DFT results

Task: estimate the PBEsol result for Co1 Ge1 Te1 (Pbca).
Answer: computed ε(lowest unoccupied) − ε(highest occupied) 0.000 eV

Task: estimate the HSE06 result for Ag incorporated on the Pd sublattice (14-fold site) in B1 Pd3 (Pnma) (with 4.17% silver).
Answer: density of states within about 0.4 eV of the Fermi energy 0.276 states/eV per atom

Task: estimate the HSE06 result for neutral I on the Te site in Ge1 I2 Sr4 Te1 (P2/m) (32 atoms/cell).
Answer: computed width of the largest electronic gap close to E<sub>F</sub> 0.516 eV and computed ε(lowest unoccupied) − ε(highest occupied) 0.000 eV

Q: What does LDA give for As incorporated on the Sb sublattice (site 1 of 3) in delta-Sb<sub>2</sub>Te (1 of 24 replaced) (remark: doubtful: it includes the strain energy of another functional's geometry)?
A: The substitutional energy is 0.17 eV.